Simulation summary

Co2Ir2C in P4/mmm; PBE; density: 14.33 g/cm³; mean distance to the nearest neighbour: 2.108 Å; lattice constant a: 3.877 Å; lattice constant c: 3.965 Å; mean distance from Co to its 2 nearest neighbours: 1.939 Å; mean distance from Ir to its 2 nearest neighbours: 2.362 Å
SiGe5N8 in I-4; PBEsol; density: 5.434 g/cm³; mean distance to the nearest neighbour: 1.806 Å; lattice constant a: 6.770 Å; lattice constant c: 6.711 Å; mean distance from Si to its 4 nearest neighbours: 1.756 Å; mean distance from Ge to its 4 nearest neighbours: 1.845 Å
Ga5Sb2P2As in Pm; PBEsol; density: 5.096 g/cm³; mean distance to the nearest neighbour: 2.445 Å; lattice constant a: 7.043 Å; lattice constant b: 4.077 Å; lattice constant c: 16.71 Å; β of the conventional cell: 98.13 °
CaAsP₂ in C2/m; r2SCAN; density: 3.441 g/cm³; mean distance to the nearest neighbour: 2.422 Å; lattice constant a: 8.813 Å; lattice constant b: 7.380 Å; lattice constant c: 5.695 Å; β of the conventional cell: 112.7 °